{"formula": "Al2Ca3As4", "sg": "C2/c, #15", "xc": "diffusion Monte Carlo on cohesion (with LDA's fixed nodes, against r2SCAN+rVV10)", "correction by diffusion Monte Carlo to the cohesive energy [eV per atom]": -0.33}